Calculated properties

## Hf4CN2 in I4/mmm, O substituting for N, 1 in 10
r2SCAN meta-GGA results
density of states within about 0.4 eV of the Fermi level: 0.401 states/eV per atom

## Nb3TaIn2Li2N8 in C222, no. 21
DFT (PBE) results
remark: doubtful: the average over energy may be far from the value at the Fermi level itself, and can even change the other way
density of states within about 0.4 eV of the Fermi level: 0.271 states/eV per atom

## cobalt nickel silicide CoNi3Si4 in Pm, no. 6
DFT (PBE) results
density of states within about 0.4 eV of the Fermi level: 0.286 states/eV per atom

## AlB2-type ScB2 in P6/mmm
DFT (PBE) results
density of states within about 0.4 eV of the Fermi level: 0.297 states/eV per atom

## SnSi4C3Ge2 in R3m, no. 160
DFT (PBE) results
density of states within about 0.4 eV of the Fermi level: 0.130 states/eV per atom

## zirconium tribromide in P63/mcm, no. 193, I substituting for Br (I(Br)), 5.56% I
PBE+D3(BJ) results
remark: doubtful
density of states within about 0.4 eV of the Fermi level: 0.300 states/eV per atom

## ordered Hf0.75Zr0.25N in Pm-3m, no. 221, neutral vacancy on the N sublattice (V(N)) (next to 4 Hf and 2 Zr), 32-atom cell
DFT (PBEsol) results
density of states within about 0.4 eV of the Fermi level: 0.328 states/eV per atom

## tantalum tungsten selenide TaWSe4 in P-6m2, no. 187, Br substituting for Se (Br(Se)) (next to 3 Ta), 1 in 16
DFT-LDA results
density of states within about 0.4 eV of the Fermi level: 0.255 states/eV per atom

## titanium tantalum silicide TiTaSi2 in Immm, no. 71, under +1% of biaxial strain in the (010) plane (on the ordered crystal's own axes)
DFT (PBE) results
density of states within about 0.4 eV of the Fermi level: 0.518 states/eV per atom

## HfZrMo4 in F-43m, neutral Zr vacancy, 24-atom cell
DFT (PBE) results
density of states within about 0.4 eV of the Fermi level: 0.820 states/eV per atom

## alpha-manganese telluride in P63/mmc, no. 194, neutral Te interstitial (Te(i)), 36-atom cell
r2SCAN meta-GGA results
density of states within about 0.4 eV of the Fermi level: 0.089 states/eV per atom
net spin moment of the cell: 0.001 μB
largest spin moment on one atom: 4.276 μB

## CrSi2 in I4/mmm
DFT (PBEsol) results
density of states within about 0.4 eV of the Fermi level: 0.161 states/eV per atom

## C14 Co2Ta, Fe substituting for Co (Fe(Co)) (site 2 of 2), 12.5% Fe
revPBE results
density of states within about 0.4 eV of the Fermi level: 1.306 states/eV per atom
spin polarisation near the Fermi level: -2.92 %
net spin moment of the cell: 2.328 μB
largest spin moment on one atom: 1.312 μB

## niobium tungsten molybdenum sulfide NbWMo2S8 in P-6m2, no. 187, In substituting for Mo (In(Mo)), 1 in 8
optB88-vdW results
density of states within about 0.4 eV of the Fermi level: 0.332 states/eV per atom

## Ga3AsSb2 in P3m1, no. 156, Se substituting for As (Se(As)), 1 in 4
PBE+D3(BJ) results
density of states within about 0.4 eV of the Fermi level: 0.119 states/eV per atom

## magnesium nickel oxide Mg3NiO4 in Pm-3m, no. 221
DFT (PBE) results
remark: not the ground state
density of states within about 0.4 eV of the Fermi level: 0.216 states/eV per atom
largest spin moment on one atom: 1.039 μB

## Cr in Im-3m, V substituting for Cr, 12.5% V
SCAN results
remark: doubtful
density of states within about 0.4 eV of the Fermi level: 0.564 states/eV per atom

## titanium vanadium ruthenium carbide TiVRuC in P-3m1, no. 164, neutral vacancy on the C sublattice (v(C)) (next to 6 V), 32-atom cell
DFT (PBEsol) results
density of states within about 0.4 eV of the Fermi level: 0.763 states/eV per atom

## potassium molybdenum silver carbide KMo2AgC2 in P-6m2, no. 187, Pt substituting for Ag (Pt(Ag)), 1 in 4
RPBE results
density of states within about 0.4 eV of the Fermi level: 0.665 states/eV per atom

## NbWS4, Sc substituting for Nb in a sheet, 1 in 6
DFT (PBE) results
density of states within about 0.4 eV of the Fermi level: 0.419 states/eV per atom

## scandium ruthenium iron oxide ScRuFe2O6 in R3, no. 146, neutral vacancy on the O sublattice (V(O)) (site 2 of 2), 40-atom cell
DFT (PBE) results
remark: doubtful: the average over energy may be far from the value at the Fermi level itself, and can even change the other way
density of states within about 0.4 eV of the Fermi level: 0.523 states/eV per atom
spin polarisation near the Fermi level: -22.40 %

## gold indium antimonide Au2In3Sb in R3m, no. 160, neutral Sb-on-Au antisite defect (Sb(Au)) (next to 5 In and 3 Sb), under +2% of biaxial strain in the (0001) plane (on the ordered crystal's own axes), 24-atom cell
DFT (PBEsol) results
remark: doubtful
density of states within about 0.4 eV of the Fermi level: 0.402 states/eV per atom

## Pt3TeSe5 in P3m1, no. 156, P substituting for Se (P(Se)) (site 3 of 5), 1 in 20
PBE+D3(BJ) results
density of states within about 0.4 eV of the Fermi level: 0.293 states/eV per atom

## hafnium zirconium nitride HfZr2N3 in C2/m, no. 12, O substituting for N (O(N)) (site 1 of 2), 5.56% O
optB88-vdW results
density of states within about 0.4 eV of the Fermi level: 0.330 states/eV per atom